DFT results

Gallium-site beryllium adjacent to oxygen-site carbon (BeGa–CO) in beta-Ga2O3 (C2/m, monoclinic) (charge +3, on the Ga site with 6 O at 1.94 to 2.07 Å and the O site with 4 Ga at 1.87 to 2.07 Å, atom: Be with 4 O at 1.56 to 1.82 Å and 2 Ga at 2.53 Å, part of the defect) was studied in r2SCAN ΔSCF (remark: such values missed their lab check, which had only other elements), where its Be 1s core-level binding energy shift relative to substitutional Be on the Ga site in charge state -1 equals 2.15 eV.

Within HSE06 ΔSCF on r2SCAN geometries, gallium-site beryllium adjacent to indium-site silicon (BeGa–SiIn) in CuAu-I ordered GaInAs2 (P-4m2, tetragonal) (In and Ga in alternate (001) planes (the real alloy is mostly random), charge 0, atom: Be with 4 As at 2.29 to 2.41 Å, part of the defect) (remark: such values missed their lab check, which had only other elements; one k-point can split like atoms by about 0.3 eV) is found to have a Be 1s core-level binding energy shift relative to substitutional Be on the Ga site in charge state -1 of 0.34 eV.

Carbon-site boron adjacent to silicon-site beryllium (BC–BeSi) in 4H-SiC (4H polytype, charge -1, on the C site with 4 Si at 1.89 Å and the Si site with 4 C at 1.89 to 1.90 Å, atom: Be with 3 C at 1.80 Å, part of the defect) was studied in PBEsol ΔSCF on r2SCAN geometries (remark: such values missed their lab check, which had only other elements), where its Be 1s core-level binding energy shift relative to substitutional Be on the Si site in charge state -2 equals 1.00 eV.

Substitutional beryllium adjacent to substitutional oxygen (BeC–OC) in C (Fd-3m, cubic) (charge 0, atom: Be with 3 C at 1.63 Å and 1 O at 1.68 Å, part of the defect) was studied in PBEsol ΔSCF on r2SCAN geometries (remark: such values missed their lab check, which had only other elements; one k-point can split like atoms by about 0.3 eV), where its Be 1s core-level binding energy shift relative to substitutional Be on the C site in charge state -2 equals 3.44 eV.

Within PBEsol ΔSCF on r2SCAN geometries, gallium-site beryllium adjacent to nitrogen-site fluorine (BeGa–FN) in wurtzite GaN (charge +1, atom: Be with 3 N at 1.70 to 1.71 Å, part of the defect) (remark: such values missed their lab check, which had only other elements) is found to have a Be 1s core-level binding energy shift relative to substitutional Be on the Ga site in charge state -1 of 1.08 eV.